| Formula | Space group | System | Functional | Remark | Result |
|---|---|---|---|---|---|
| RbC (rubidium carbide) | Pnma, No. 62 | (010)-oriented surface, 11.7 Å film | DFT (r2SCAN) | - | calculated electronic band gap 2.7 eV |
| Ca3STe2 | P63/mmc | neutral Te-on-S antisite, 36-atom cell, from the pure elements | SCAN+rVV10 | doubtful: it includes the strain energy of another functional's geometry | defect formation enthalpy ΔH<sub>f</sub> 0.9 eV |